Task: estimate the HSEsol result for the (010) face of orthorhombic IrPdSi2 (space group Pmc21) (film thickness 12.1 Å) (remark: doubtful).
Answer: work function 4.4 eV

Q: What does HSEsol give for the (100) face of tetragonal CoTi2Si2 (space group P4/mbm) (film thickness 8.8 Å)?
A: The work function is 4.2 eV.

Q: What does DFT-PBEsol give for the (0001) face of rhombohedral Co2CuSn4 (space group R-3m) (film thickness 8.7 Å)?
A: The work function is 4.2 eV.

Q: What does hybrid DFT (HSE06) give for a (001) film of NiSi (about 8 Å thick, with Pt for the outermost Ni)?
A: The work function is 4.8 eV.

Q: What does BLYP give for the (100) face of tetragonal BaZn2Bi2 (space group I4/mmm) (film thickness 7.5 Å)?
A: The work function is 2.9 eV.

Task: estimate the BEEF-vdW result for the (110) surface of Ba2Pt3 (space group Cmce) (7.3 Å film).
Answer: work function 3.2 eV

Q: What does N12 give for the (100) surface of WMo (space group P4/nmm) (6.7 Å film)?
A: The work function is 4.5 eV.

Q: What does hybrid DFT (HSE06) give for the (110) face of orthorhombic Hf2ZrTaSi2 (space group Fmm2) (film thickness 8.9 Å)?
A: The work function is 3.6 eV.